Simulation summary

tetragonal Nb4Co4Si7(110) surface [I4/mmm], outermost layer a half layer of Si, subsurface Si
functional: r2SCAN meta-GGA
work function Φ: 4.92 eV

tetragonal Ru2Al3 [I4/mmm], neutral vacant Al site, Wyckoff 4e, x = 0, y = 0, z = 0.19, aluminum-rich growth conditions
functional: r2SCAN meta-GGA
ΔE_f: 3.26 eV

B-Nb2O5 [C2/c], Cl on O's site, site 8f at 0.11 0.45 0.97
functional: HSE06 hybrid DFT
remark: further charges may be stable
charge-state transition level (+1/0) referenced to the VBM: 3.50 eV
charge-state transition level (+1/0) under the CBM: 0.60 eV

tetragonal TlCu4S3(001) surface [P4/mmm], outermost layer a half layer of Tl, subsurface S
functional: r2SCAN meta-GGA
isotropic part of the surface stress tensor (positive for tension): 0.2 N/m

zinc-blende GaSb [F-43m], vacancy of Sb next to interstitial H
functional: HSE06 hybrid DFT
remark: v_Sb–H_i(-1) can rearrange into a lower defect; v_Sb–H_i can rearrange into a lower defect
total magnetic moment in charge state -1: 1 Bohr magnetons

cubic aluminium nitride [Fm-3m], substitutional Ti on the Al site, at the allowed chemical potentials that minimize its formation energy
functional: r²SCAN with HSE06 band edges
formation energy for E_F in the middle of the band gap: 1.81 eV

Ruddlesden–Popper Ba3Zr2O7(001) surface, outermost layer O, subsurface Ba, from the bulk band edges
functional: r2SCAN meta-GGA
ionisation energy: 4.05 eV

orthorhombic MgBeO2(100) surface [Pna21], outermost layer MgO, subsurface Be, from the bulk band edges
functional: HSE06 hybrid DFT
ionisation energy: 6.81 eV

hexagonal Y3CoAlS7(10-10) surface [P63], outermost layer a half layer of Co, subsurface S, S, S, Y, Y, S, AlS, Y, S, S, S, S, Y, AlS, S, Y, Y, S, S, S and 2 Co
functional: r2SCAN meta-GGA
Co magnetic moment (topmost sites, within atomic spheres): 2.15 Bohr magnetons

tetragonal Sc2Pt2In(100) surface [P4/mbm], outermost layer a half layer of In, subsurface Pt
functional: r2SCAN meta-GGA
isotropic part of the surface stress tensor (positive for tension): 1.5 N/m

FeCo6Al5 [Cmmm], neutral Co vacancy, site 8n at 0 0.17 0.25, Co-rich
functional: r2SCAN meta-GGA
ΔE_f: 1.52 eV

monoclinic C3H5LiO4(11-2) surface [P21/c], outermost layer H (out of Li2H5CO), subsurface Li2H4CO (out of Li2H5CO) and HO3, from the bulk band edges
functional: HSE06 hybrid DFT
EA: 0.74 eV